SnSi2O6 (C222, orthorhombic) by GLLB-SC → calculated minimum direct band gap 6.173 eV
MgScAlO4 (R3m, rhombohedral), (0001) biaxial strain, ε = +1.5% by LDA (VWN) → calculated minimum direct band gap 4.044 eV
PZT 50/50 (P4/mmm, tetragonal), under 2.5 GPa pressure by HSE → calculated minimum direct band gap 2.879 eV
W3MoO12 (P4), -1.5% biaxial strain in the (001) plane by HSE06@PBE → calculated minimum direct band gap 2.487 eV
Al3PAs2 (Imm2, orthorhombic), uniaxial strain ε = +1% along [010] by PBE0@PBE → calculated minimum direct band gap 2.953 eV
zincblende tin carbide (F-43m, cubic) by HSE03 → calculated minimum direct band gap 1.384 eV
MgCdSSe (P3m1), -2.4% biaxial strain in the (10-10) plane by HSE06@PBE → calculated minimum direct band gap 2.187 eV
BSb (F-43m) by B3LYP → calculated minimum direct band gap 4.227 eV